DFT results

PBEsol predicts that polar o-ZrO₂ with 9.38% of the cations replaced by Ni and 4.69% of the O sites left vacant as compensation (stress-free, Zr₂₉Ni₃O₆₁ SQS supercell, one configuration) (remark: not checked against measurements) has a calculated band gap (counting any defect levels) of 0.7 eV. r2SCAN+rVV10//rev-vdW-DF2 gives cyclo[CH₂CH₂CH₂CH₂CH₂CH]* → cyclo[CH₂CH₂CH₂CH₂CHCH]* + H* on Ru(101̄5) (remark: the same calculation in rev-vdW-DF2 missed its lab check) an activation energy from the adsorbed reactant of 0.11 eV.